With r2SCAN, we obtain for Na(Ti) in rhombohedral BaTiO₃ (on 1 of 7 sublattice sites) a substitutional energy of 10.3 eV.
Calculations on Ag(Ca) in Ca₂SiS₄ [Fddd] (on 1 of 8 sublattice sites) with PBEsol yield a net μ_spin per cell of 1 μB and a highest spin magnetic moment among all atomic sites of 0.219 μB.
With r2SCAN, we obtain for neutral Ga(Si) in Sc₅Ga₂Si (scandium gallium silicide) [Fmmm] (32 atoms/cell) a density of states within about 0.4 eV of the Fermi energy of 0.955 states/eV per atom.
With HSE06, we obtain for neutral In(Sb) in Au₄In₂Sb (gold indium antimonide) [P2₁/m] (28 atoms/cell) a density of states within about 0.4 eV of the Fermi energy of 0.337 states/eV per atom.
With r2SCAN, we obtain for the (110) face of Sc₅Ag₄Al intermetallic [P4/mmm] (t_film = 9.6 Å) a surface energy per unit area of 1.3 J/m².
Calculations on Mg3Y3AuCu2 [P-62m] with r²SCAN+SOC (remark: doubtful: it includes the strain energy of another functional's geometry) yield an E_form of -0.4 eV per atom.
With DD-r²SCANH, we obtain for Ga₇Te₁₀ (gallium telluride) [R32] a computed widest DOS gap near the Fermi level EF of 1.698 eV and a computed E_gap (HOMO-LUMO) of 1.698 eV.
With r²SCAN+D3(BJ)-ATM, we obtain for Ga substituting for Al (next to 9 Al and 3 Zn) in Ag3Zn2Al6 [R-3m] (1 in 24) (remark: doubtful: it includes the strain energy of another functional's geometry) a substitutional energy of 0.1 eV.
With r²SCAN+D3(BJ), we obtain for La₂AsBr₂ [P-3m1] a volume per atom of 32 Å^3/atom.
Calculations on the (100) face of TaRu₂Ge (tantalum ruthenium germanide) [I4/mmm] (t_film = 6.2 Å) with HSE06 (remark: doubtful: it includes the strain energy of another functional's geometry) yield a surface energy per unit area of 2.6 J/m².
Calculations on ScNi2Ga [Fm-3m] with r²SCAN+rVV10 yield a density of states within about 0.2 eV of the Fermi energy of 0.581 states/eV per atom and a mean Fermi speed of 4.853 10⁵ m/s.
With HSE06, we obtain for Rh(Ge) (site 1 of 2) in Pt₂Ge (platinum germanide) [P31m] (on 1 of 9 sublattice sites) a density of states within about 0.4 eV of the Fermi energy of 0.350 states/eV per atom.
With HSE06, we obtain for RuPt₅Ag₄Cu₄ intermetallic [P1] a volume per atom of 15 Å^3/atom.
With PET-OMat-S (machine-learned potential), we obtain for the (101) face of PdZnIn₄ intermetallic [P4/mmm] (t_film = 3.7 Å) a surface energy per unit area of 0.5 J/m².
With WC, we obtain for Sr2AgPdNi7Au [P-6m2] a net magnetization of 0.3 Bohr magnetons per atom.
Calculations on neutral Nᵢ in Ca₃LaSn₁₂ intermetallic [P4/mmm] (32-atom cell, μi = μi(pure element)) with SOGGA (remark: doubtful: it includes the strain energy of another functional's geometry) yield a defect formation enthalpy ΔHf of 0.7 eV.